* Hf in place of one Ru atom 2.1 Å below the Al/Ru-terminated RuAl(110) surface: rev-vdW-DF2 height of Hf above the clean surface's top atoms -1.83 Å, displacement of Hf from the lattice site 0.28 Å, distance from Hf to the nearest Ru 2.59 Å, distance from Hf to the nearest Al 2.75 Å, Bader charge of Hf 1.17 e, largest displacement of a host atom 0.49 Å
* Hf substituting for one Co atom at a depth of 1.9 Å in Co/Si-terminated CoSi2(110), structural relaxation displaces hafnium from the site: rev-vdW-DF2 (remark: a host atom moved far off its site; metastable, as the impurity lies lower away from the site) height of Hf above the clean surface's top atoms -0.72 Å, displacement of Hf from the lattice site 1.21 Å, distance from Hf to the nearest Si 2.70 Å, distance from Hf to the nearest Co 3.26 Å, Bader charge of Hf 1.33 e, largest displacement of a host atom 1.31 Å
* Hf in place of one Ni atom 2.0 Å below the ferromagnetic Ni(111) surface: rev-vdW-DF2 height of Hf above the clean surface's top atoms -1.84 Å, displacement of Hf from the lattice site 0.16 Å, distance from Hf to the nearest Ni 2.51 Å, Bader charge of Hf 1.40 e, change in the slab's magnetic moment -4.1 μB, largest displacement of a host atom 0.23 Å
* Hf-substituted tetragonal MoSi2(110) (one Mo site, 4.6 Å below the Mo/Si-terminated surface): rev-vdW-DF2 height of Hf above the clean surface's top atoms -4.51 Å, displacement of Hf from the lattice site 0.05 Å, distance from Hf to the nearest Si 2.66 Å, distance from Hf to the nearest Mo 3.21 Å, Bader charge of Hf 1.13 e, largest displacement of a host atom 0.11 Å
* Hf-substituted Mo(111) (one host atom replaced in the top layer): rev-vdW-DF2 height of Hf above the clean surface's top atoms 0.27 Å, displacement of Hf from the lattice site 0.27 Å, distance from Hf to the nearest Mo 2.73 Å, Bader charge of Hf 0.80 e, largest displacement of a host atom 0.05 Å